Computed values

## orthorhombic SrPd5Ga2 (Immm, #71), +2.4% biaxial strain in the (100) plane
SevenNet-0 (machine-learned potential) results
elastic strain energy: 7.613 meV/atom
mean in-plane stress (negative in compression): 2.630 GPa